compound & case & functional & remark & result \\
\hline
clean molybdenum (110) surface & HfI4 adsorbed, 1.12 nm² cell & transition-state theory on rev-vdW-DF2//r²SCAN+rVV10 & this method missed its lab check on desorption & Arrhenius activation energy of molecular desorption (250 °C) 5.10 eV; log10 of the rate constant of molecular desorption in s⁻¹ (150 °C) -43.2; log10 of the rate constant of molecular desorption in s⁻¹ (250 °C) -31.5; log10 of the rate constant of molecular desorption in s⁻¹ (350 °C) -23.6; log10 of the rate constant of molecular desorption in s⁻¹ (450 °C) -18.0 \\
the reaction SiI3N(C(CH3)(NCH(CH3)2))(CH(CH3)2)* → iPr-amd* + SiI3* on Co/Si-terminated CoSi(100) & iPr-amd: N,N'-diisopropylacetamidinate & r²SCAN+rVV10//rev-vdW-DF2 & the same calculation in rev-vdW-DF2 missed its lab check; only an estimate, as no saddle converged; the slab's lower magnetic state isn't used & energy of the transition state relative to the gas-phase reactant -0.61 eV \\
V/N co-substituted rutile TiO$_2$ (2 Ti-site V and 2 O-site N per 8 f.u.) & lowest arrangement found, stress-free, space group P1, the ideal rutile cell's axes a ≤ b & DFT-LDA & not checked against measurements; the cell is polar, so this may be a frozen ferroelectric's response; undoped rutile TiO2 comes out much too soft; includes local shifts around the defects & ionic polarization from formal charges 35.9 μC/cm² \\
amorphous InGaZnO4 (cooled at 3 K/ps) & Ga atom (with a share of the trapped electrons; neighbours O at 1.87, 1.93 and 1.98 Å; nearest metal Zn at 2.39 Å; 4.47 Å from the defect) at interstitial H (charge -1; as a hydroxyl; nearest metals Ga at 2.4 Å, Zn at 2.5 Å, Zn at 2.6 Å, In at 2.7 Å and In at 2.8 Å) & LAK ΔSCF on r²SCAN geometries & not checked against measurements; a learned potential made the glass; metals trap two of the electrons, and in HSE06 such forms are almost never as stable as charge +1; includes a lasting rearrangement of the glass; without the cell's charged background, about 0.2 eV higher per unit of positive charge & core-level Ga 2p binding-energy shift (relative to its element's mean in the defect-free film) -0.12 eV \\
OH-terminated amorphous Ta$_2$O$_5$ (4.7 OH nm⁻²) & tricarbonyl(trimethylenemethane)ruthenium adsorbed on a full inhibitor layer of acetic acid (bound by AcOH + OH* → C2H3O2* + H2O; 3.9 per nm²), less one molecule per cell,, 1.27 nm² cell, gas at 10 Pa & transition-state theory on ωB97M-V//r²SCAN+rVV10 & not checked against measurements; one patch of a glass that a learned potential made; the slab has a lower form; with estimated vibrations & log10 of the equilibrium fractional coverage by the intact molecule, ignoring reactions (250 °C) -2.8 \\
gaseous RhF6 & name: rhodium hexafluoride & binary-encounter-Bethe (BEB) theory on Hartree-Fock orbitals with an ωB97M-V threshold & not checked against measurements; its ionization threshold is unsure; Hartree-Fock's electronic state may differ from DFT's & peak total electron-impact ionization cross section 9.04 Å²; electron energy at the peak of the ionization cross section 130 eV \\
gas-phase dissociative electron attachment e⁻ + Se(SiMe3)2 → Se(SiMe3)⁻ + SiMe3 & - & CCSD(T)//ωB97X-D3(BJ) & not checked against measurements & thermochemical threshold energy at 0 K 1.08 eV \\
an O vacancy near the interface of amorphous HfO2 on amorphous InGaZn4O7 & 0.6 Å into the amorphous InGaZn4O7 from interface 1, total charge 0, reaction: the O vacancy + H2 → 2 H on its cations & r2SCAN meta-GGA & one path at one site in one model; the H2 is bound to the site; the reactants have a lower arrangement; the products have a lower arrangement; not checked against measurements & reaction energy (final less initial state) -1.32 eV \\
diamond cubic silicon & boron interstitial defect (B$_{i}$), in its lowest form at each charge & r2SCAN meta-GGA & - & lowest principal value of the elastic dipole (positive if it expands the crystal) (charge +1, Fermi level at the valence band top) -3.8 eV; middle principal value of the elastic dipole (positive if it expands the crystal) (charge +1, Fermi level at the valence band top) -1.4 eV; highest principal value of the elastic dipole (positive if it expands the crystal) (charge +1, Fermi level at the valence band top) -1.4 eV \\
loss of one H atom from adsorbed CH$_2$C to the surface, forming CHC* and H*, on Si-terminated WSi$_2$(112) in the tetragonal phase & - & optB88-vdW//rev-vdW-DF2 & not checked against measurements; the surface itself rearranges & reaction energy (each species adsorbed separately) -0.22 eV \\
Si–C cleavage reaction of SiF$_3$-CH(SiH$_3$)$_2$ (a cluster modeling SiC or SiCO) with HF in water & 3 further explicit waters, etchant at 1 mol/L, associative path & ωB97M-V/C-PCM//B3LYP-D4 & this method missed its lab check; the change with temperature is unreliable & log10 of the Eyring rate per bond in s⁻¹ (80 °C, 1 mol/L of etchant) -11.7 \\
4H-silicon carbide & vacancy–bismuth defect pair (v$_{Si}$–Bi$_{Si}$), in the lowest form on its migration path & DFT (PBEsol) & a rival form or path lies close; not checked against measurements & relaxation volume (charge +1, Fermi level at the valence band top) 1.4 Å³; relaxation volume (charge +1, Fermi level at the conduction band bottom) 1.6 Å³ \\